Calculated properties

elementary step Ir(acac)2* + O* → Ir(CH₃C(O)CHC(CH₂)O)(acac)* + OH* over Ir(100), acac: acetylacetonate | harmonic transition-state theory on optB88-vdW//rev-vdW-DF2 (remark: the same calculation in rev-vdW-DF2 missed its lab check on barriers; the barrier may be too low, as DFT didn't follow the whole path; the barrier may be far too high, as the path may not begin at the reactant's lowest pose) | log₁₀(k_1/s⁻¹), forward step, per site with θ = 1 for each adsorbed reactant, T = 200 °C -0.9 | log₁₀(k_1/s⁻¹), forward step, per site with θ = 1 for each adsorbed reactant, T = 300 °C 1.2 | log₁₀(k_1/s⁻¹), forward step, per site with θ = 1 for each adsorbed reactant, T = 400 °C 2.7 | log10(k_rev/s⁻¹) at 300 °C, per site at unit coverages -3.0
reaction Cu(P(CH3)3)(acac)* → Cu(CH3C(O)CHC(CH2)O)(P(CH3)3)* + H* on Al-terminated θ-CuAl2(001) precovered with 5.5 C2H5 per nm², 1.83 nm² cell, acac: acetylacetonate | harmonic transition-state theory on RPBE//rev-vdW-DF2 (remark: the surface itself rearranges; an adsorbed state may be short-lived; it may split as it lands; the layer rearranges into a higher form than its reference, and a lower one may exist; may be too fast, as any rise to the separated fragments isn't counted; the reactant is unbound in this method, so this means little) | log10 of the rate constant of the forward reaction in s⁻¹ at 200 °C -34.6 | log10 of the rate constant of the forward reaction in s⁻¹ at 300 °C -27.1 | log10 of the rate constant of the forward reaction in s⁻¹ at 400 °C -21.7
amorphous indium-gallium oxide (1:2 In:Ga), Ga atom (bonded to 5 O at 1.84 to 2.25 Å), pristine structure from quench run 7 | r²SCAN with semicore states (remark: such values missed their lab check; a learned potential made the glass) | ⁷¹Ga C_Q 19.1 MHz
non-crystalline InGaZnO₄ formed by cooling at 3 kelvin per picosecond, O atom (bonded to 3 Ga; 2.94 Å from the defect) at an O vacancy (charge +2; the missing O was bonded to 3 Ga; nearest metals Ga at 1.6 Å, Ga at 2.1 Å, Ga at 2.7 Å, Ga at 2.7 Å and In at 3.2 Å) | HSE06 on r²SCAN geometries (remark: such values missed their lab check; a learned potential made the glass; includes a lasting rearrangement of the glass) | ¹⁷O QCC (C_Q) 5.30 MHz
monoclinic hafnia, W–Mg defect pair (W(Hf)–Mg(Hf)), lowest-energy configuration for each charge state | DD-r²SCAN (remark: not checked against measurements) | defect relaxation volume in charge state -2 at E_F = E_VBM 0.7 Å^3 | relaxation volume of the defect with charge -2, electron chemical potential at the CBM -1.8 Å^3
surface decomposition of CHOH* to HCO* + H* on the Al termination of Ni₂Al₃(101̄1) | harmonic transition-state theory on rev-vdW-DF2 (remark: this method missed its lab check on barriers) | log10 of the rate constant of the forward reaction in s⁻¹ at 200 °C 7.5 | log10 of the rate constant of the forward reaction in s⁻¹ at 300 °C 8.5 | log10 of the rate constant of the forward reaction in s⁻¹ at 400 °C 9.1 | log10(k_rev/s⁻¹) at 300 °C, per site at unit coverages -5.9
gallium arsenide (GaAs), H–S defect pair (Hᵢ–S(As)), overall spin moment 0 μB when the defect charge is +2, 1 μB when it is +1, metastable arrangement when it is +1 | HSE (remark: one charge is never the lowest (negative U); the pair isn't bound at some charges; from an extrapolated curve; such barriers missed their lab check, and real ones can be far lower) | classical electron-capture energy barrier from the crossing of the configuration-coordinate curves, initial charge +2 0.01 eV
S at the (112̄2)[11̄00] symmetric tilt boundary in hexagonal close-packed Ru, on Ru sites, solute coverage 1.06 atoms/nm² | r²SCAN + Landauer transport (remark: this method missed its lab check on pure metals' clean boundaries; may not be converged) | solute-induced increase in specific grain boundary resistance 0.090 fΩ m² | resistance–area product (RA) 0.482 fΩ m² | 1 − T̄ (T̄ = mean electron transmission probability) 44.7 % | Landauer–Büttiker conductance per unit area 0.9287 ×10¹⁵ S/m²
α-cristobalite SiO₂(101) with a single-silanol surface concentration of 4.9 × 10¹⁴ cm⁻², reaction Mg-O-H* + AlMe3 → Mg-O-AlMe2* + CH4 (next cycle's ligand exchange; following O-H* + MgCp2 → O-Mg(C5H5)* + CpH and then O-Mg(C5H5)* + H2O → O-Mg(OH)* + CpH; the grafted Mg is bonded to two O and one OH of the surface), 1.63 nm² supercell | RPBE//r²SCAN+rVV10 (remark: r2SCAN+rVV10 missed its lab check on barriers; other bonds change too; the reference surface relaxed to a lower form; the starting fragment isn't quite the equation's; the surface rearranged as it relaxed) | transition-state energy above the adsorbed reactants 1.08 eV
reaction of HCl with the germanium silicate model compound GeF₃-OSi(OH)₃ to break the Ge–O bond under aqueous conditions, explicit solvation by 3 extra waters, 1 molar etchant in preassociated form, associative channel, distinct from the lowest channel identified | ωB97M-V/SMD//B3LYP-D4 (remark: this method missed its lab check; rough, as a constrained structure stands in for a saddle) | maximum Gibbs energy rise from the reactants or any minimum to a later transition state at 25 °C 30.6 kJ mol⁻¹
amorphous indium-gallium oxide (2:1 In:Ga), In atom (with a share of the trapped electrons; neighbours O at 2.10, 2.24 and 2.28 Å; nearest metal Ga at 2.63 Å; 2.55 Å from the defect) at interstitial H (charge -1; as a hydroxyl; nearest metals In at 2.6 Å, In at 2.6 Å, In at 2.6 Å, Ga at 2.8 Å and In at 2.9 Å) | HSE06 ΔSCF on r²SCAN geometries (remark: not checked against measurements; a learned potential made the glass; it may ionize in a larger cell; metals trap two of the electrons, and in HSE06 such forms are almost never as stable as charge +1; without the cell's charged background, about 0.2 eV higher per unit of positive charge) | In 3d core-level binding energy shift relative to the In average in the defect-free film -0.28 eV
AlN(10-10), with one OH on each top Al and one H on each top N, band of the bend of OH bonded to Al and Mo (mixed with the bend of NH bonded to three Al; one mode per cell) at the reacting site after the step O-H* + MoO2Cl2 → O-MoO2Cl* + HCl, 0.9 nm² cell | rev-vdW-DF2 (remark: not checked against measurements; the product may have lower forms) | integrated IR absorption intensity per cell, polarised along the surface normal 29 km/mol
free-standing (001) slab of monoclinic (P21/c) Hf₀.₅Zr₀.₅O₂ with 6 cation layers, Hf and Zr alternating by plane, 2×1 in-plane cell, bare surfaces, substitutional Gd on Hf (2) and O vacancies (1) per 53 Å² cell, dopants in the middle of the film | PBEsol on r²SCAN+rVV10 geometries (remark: not checked against measurements) | ΔE_sol (host + bixbyite Gd₂O₃ → doped host + monoclinic HfO₂) 0.492 eV per Gd
gas-phase formation of InH₃ and HF from InH₂F and H₂ by protonolysis | ωB97X-D3(BJ) | reaction entropy ΔS_r (298 K, 1 bar) 7.1 J/(mol K) | reaction zero-point energy change ΔE_ZPE 6.8 kJ mol⁻¹
an O vacancy with added F near the interface of SiO2 on 4H-SiC(11-20), 0.6 Å into the amorphous SiO2 from interface 1 | r²SCAN (remark: one site in one model; shallow levels aren't counted) | trap charge state in equilibrium with E_F at E_v of 4H-SiC 1 e | stable charge state for E_F at the 4H-SiC conduction band minimum -1 e
rhombohedral perovskite LAO, Al-site Co, net magnetization 1 μB (q = +1), 0 μB (q = 0) | HISS (remark: this method missed its lab check) | E(0/1+) - E_VBM 1.12 eV | E_CBM - E(0/1+) 5.04 eV
amorphous In-Ga-Zn oxide (In:Ga:Zn = 2:1:1), O atom (bonded to 3 In and 1 Ga; 3.81 Å from the defect) at an O vacancy (charge 0; the missing O was bonded to 1 In and 2 Ga; nearest metals In at 1.6 Å, Ga at 1.7 Å, Ga at 2.2 Å, Zn at 3.4 Å and Zn at 3.5 Å) | LAK on r²SCAN geometries (remark: such values missed their lab check; a learned potential made the glass) | ¹⁷O QCC (C_Q) 2.64 MHz
HfZrO4 in Pc, Mg on Hf's site next to W on Hf's site, polar orthorhombic phase, Hf and Zr in alternate (001) planes, charge -2, spin 1, about C1 symmetry, nucleus: O with 1 W at 2.06 Å, 1 Hf at 2.13 Å and 1 Zr at 2.14 Å, 2.06 Å from the atom with the most spin | r²SCAN on HSE06 geometries | C_Q(¹⁷O) 2.59 MHz | Voronoi atomic spin population ρ 0.076 electrons
reaction Hf(CH3O)(MeCp)(CH3)* → Hf(CH3O)(CH3)* + (MeCp)* on Si-terminated HfSi(210) (axes b < c < a) | harmonic transition-state theory on optB88-vdW//rev-vdW-DF2 (remark: the same calculation in rev-vdW-DF2 missed its lab check on barriers; the barrier may be too low, as DFT didn't follow the whole path; a much lower path may exist) | log10 of the rate constant of the forward reaction in s⁻¹ at 200 °C -5.8 | log10 of the rate constant of the forward reaction in s⁻¹ at 300 °C -2.4 | log10 of the rate constant of the forward reaction in s⁻¹ at 400 °C 0.0 | log10(k_rev/s⁻¹) at 300 °C, per site at unit coverages 5.9
hydroxylated α-Al2O3(0001), with 15.3 bridging OH per nm², Al atom (bonded to 4 Cl) of intact adsorbed Al2Cl6, coverage 0.73 per nm² | HSE06 ΔSCF on r²SCAN+rVV10 geometries (remark: not checked against measurements; partly dissociated, with a bond stretched by over 18%) | XPS chemical shift of Al 2p3/2 vs. Al bonded to 4 Cl in Al₂Cl₆(g) -3.91 eV
amorphous indium-zinc oxide (1:5 In:Zn), O atom (bonded to 4 Zn; 3.31 Å from the defect) at interstitial H (charge -1; as H on metal; nearest metals In at 1.8 Å, Zn at 1.8 Å, Zn at 2.8 Å, Zn at 2.9 Å and Zn at 3.0 Å) | r²SCAN (remark: such values missed their lab check; a learned potential made the glass; usually not the lowest form at this charge; the sign means little, as η is near 1) | ¹⁷O QCC (C_Q) 1.70 MHz | η_Q 0.91
cubic aluminum arsenide (AlAs) in No. 216, substitutional B on the Al site at the As-core 30° Shockley partial, Burgers vector 1/6⟨112⟩, line along ⟨110⟩, glide plane (111), core structure: glide set, with its core atoms paired along the line, one defect per 16.1 Å of line | HSE06 on r²SCAN geometries (remark: the same calculation in r2SCAN missed its lab check in Si) | binding energy to the dislocation (positive = attractive) at a Fermi level 0.68 eV above the VBM 0.32 eV | binding energy to the dislocation (positive = attractive) at a Fermi level 1.34 eV above the VBM 0.37 eV
short-circuited capacitor of tetragonal P4mm PbZr₀.₅Ti₀.₅O₃(001) with Rh-terminated RhAl(001) electrodes, 17 cation planes thick, ending in (Zr,Ti)O2, ordered alloy, CsCl-type RhAl strained to fit the film, abrupt single-domain model | RPBE on r²SCAN+rVV10 geometries (remark: the same calculation in r2SCAN+rVV10 missed its lab check; the electrode is strained by up to 5.2%; carriers spilled into the film in r2SCAN+rVV10, so barriers and fields reflect a pinned band edge, not the interface; includes any change in the interface's bonding) | switching-induced shift of the electron injection barrier (P away from minus toward the electrode) 1.36 eV
bare β-Ga2O3(010), surface O atom (bonded to 2 Ga, and to C of the adsorbate; 0.1 Å above the adsorbate-free surface's top heavy atom) beside intact adsorbed Mo(CO)6, coverage 0.73 per nm² | PBEsol ΔSCF on r²SCAN+rVV10 geometries (remark: its lab check passed, but had no case like this; the surface is metastable, as it has a lower form) | binding energy E_b of the oxygen 1s level with respect to the vacuum level of the surface without adsorbates (calibrated to one measured line) 538.36 eV | O 1s BE shift from the substrate signal 1.93 eV
surface decomposition of CH₃C(CH₃)NC(CH₃)NCH(CH₂)CH₂* to CH₃C(CH₂)NC(CH₃)NCH(CH₂)CH₂* + H* on the Al termination of NiAl(100) | harmonic transition-state theory on r²SCAN+rVV10//rev-vdW-DF2 (remark: the same calculation in rev-vdW-DF2 missed its lab check on barriers) | log10 of the rate constant of the forward reaction in s⁻¹ at 200 °C 0.8 | log10 of the rate constant of the forward reaction in s⁻¹ at 300 °C 3.0 | log10 of the rate constant of the forward reaction in s⁻¹ at 400 °C 4.6 | log10(k_rev/s⁻¹) at 300 °C, per site at unit coverages -1.2
hexagonal boron nitride, Si–Mg defect pair (Si(B)–Mg(B)), at the measured lattice, charge 0, atom: Mg with 4 N at 1.89 to 2.30 Å, part of the defect | r²SCAN | ground-state q_Bader(Mg) 1.62 e
Zn-Ge co-doped wurtzite GaN with 12.5% Zn and 12.5% Ge on the cation sites, relaxed lattice parameters and positions (zero stress), one Ga₃₆Zn₆Ge₆N₄₈ SQS, no configurational averaging | r²SCAN+rVV10 (remark: this method missed its lab check) | in-plane optical dielectric constant (perpendicular to c) 5.60 | electronic dielectric constant along [0001] 5.80
the reaction RuCp2(g) + 5/2 AlH(CH3)2(g) → RuAl(s) + 3/2 Al(CH3)3(g) + 7/2 CH3CCH(g) | CCSD(T) with measured sublimation enthalpies and rev-vdW-DF2's formation energy of the solid | ΔH_rxn(298 K) 2.21 eV
antiferroelectric PZO, N in an interstitial position | r²SCAN (remark: the guest may have taken a host atom's site) | Q_Bader(N), q = -3 -1.61 e
a bilayer of GaSe-type GaInTe2 (Te-Ga-In-Te from the bottom) sliding from AbbA BaaB to AbbA CbbC stacking, sites lettered from the bottom, anions in capitals | r²SCAN+rVV10 (remark: not checked against measurements) | magnitude of the electrostatic potential step across a lone GaSe-type GaInTe2 layer on this lattice 0.125 V | change in the vacuum-to-vacuum electric potential difference, top minus bottom -18.6 mV | out-of-plane 2D switchable polarisation (magnitude of ΔP_z/2) 0.082 pC/m | interlayer binding energy (in AbbA BaaB stacking) 14.42 meV/Å² | energy barrier to sliding out of AbbA BaaB stacking 20.04 meV per unit cell | sliding barrier per area (out of AbbA BaaB stacking) 1.327 meV/Å²
bare Ta(110) substrate, ordered monolayer of the phosphonic acid C18H39O3P (R-PO(OH)2 → RPO3* + H2, R = octadecyl), Γ = 4.35 molecules nm⁻², 1/cell | BEEF-vdW on rev-vdW-DF2 geometries (remark: this kind of calculation missed its lab check; such changes were mostly too negative) | work function shift relative to the uncoated surface -2.04 eV
MoCl5 adsorbed on hydroxylated hexagonal La2O3(0001), with 10.0 OH per nm², coverage 0.83 per nm², intact | ωB97M-V//r²SCAN+rVV10 (remark: not checked against measurements; one of several forms of this termination; the surface is metastable, as it has a lower form; a bond of the surface opens) | adsorption energy (negative if bound) -4.77 eV